First-principles data

With HSE06 ΔSCF, we obtain for the mean line of the regular Ge atoms inside the amorphous GeO2 in a stack of (001)Ge/GeO$_2$ structure (remark: one small model of the interface; includes this model's interface dipole) a difference of the Ge 2p binding energy from that of gaseous GeH4 (the solid's counted from the valence band maximum of Ge, and the gas's from the vacuum level) of -5.15 eV.